* YRh$_{2}$(111)/TcP$_{3}$(100) interface: r2SCAN+rVV10 with HSE06 band edges (remark: this method failed a lab check: a barrier's change between two metals on one substrate) Φ$_{Bn}$ 0.33 eV, Φ$_{Bp}$ 0.62 eV
* Er$_{5}$Si$_{3}$/Si(100) interface, with segregated Mo: r2SCAN with HSE06 band edges (remark: this method failed its lab check; 4f levels left out) Φ$_{Bn}$ 0.24 eV, Φ$_{Bp}$ 0.88 eV
* NdHg(100)/Li$_{3}$TaO$_{4}$(001) interface: r2SCAN+rVV10 with HSE06 band edges (remark: this method failed a lab check: a barrier's change between two metals on one substrate; 4f levels left out) Φ$_{Bn}$ 1.08 eV, Φ$_{Bp}$ 5.07 eV
* P-6m2 GaSe(0001) on P63/mmc WSe2(0001): r2SCAN+rVV10 with HSE06 band edges (remark: this method missed its lab check) valence-band offset (film minus the substrate) -0.35 eV, conduction-band offset (film minus the substrate) 0.01 eV